InGa4N5 (R3m) by PET-OMAD-S (machine-learned potential) -> G_Hill 84.66 GPa, VRH Young's modulus 216.9 GPa, elastic stiffness c11 295.6 GPa, elastic stiffness c12 104.6 GPa, elastic stiffness c13 85.46 GPa, elastic stiffness c33 347.2 GPa
rhombohedral GaBPAs (R3m) by PET-MAD-S 1.6 (machine-learned potential) -> G_Hill 70.52 GPa, VRH Young's modulus 170.8 GPa, elastic stiffness c11 179.6 GPa, elastic stiffness c12 42.00 GPa, elastic stiffness c13 49.90 GPa, elastic stiffness c33 256.2 GPa
monoclinic La3AlO6 (Pm) by SevenNet-l3i5 (machine-learned potential) -> G_Hill 48.37 GPa, VRH Young's modulus 128.5 GPa, Poisson's ratio from the Hill-averaged bulk and shear moduli 0.329, polycrystalline longitudinal elastic wave velocity vl 5.610 km/s, polycrystalline transverse sound velocity 2.833 km/s, Debye temperature derived from elastic moduli 384.6 K
tetragonal Ca2TiRuO6 (P4/mmm) by MACE-MPA-0 (machine-learned potential) -> G_Hill 68.53 GPa, VRH Young's modulus 182.0 GPa, elastic stiffness c11 260.5 GPa, elastic stiffness c12 147.1 GPa, elastic stiffness c13 119.7 GPa, elastic stiffness c33 294.3 GPa